With HSE, we obtain for ordered VMn$_{2}$Ge$_{0.5}$Si$_{0.5}$ (P4/mmm) a bulk modulus K of 262 GPa.